First-principles data

Task: estimate the r2SCAN+rVV10 result for Be3CdO4 (Pm).
Answer: computed smallest direct gap 2.222 eV

Task: estimate the HSE06@PBE result for Br2CdCl2Zn (Cm) ((100) in-plane biaxial strain of +2%).
Answer: computed band gap 4.15 eV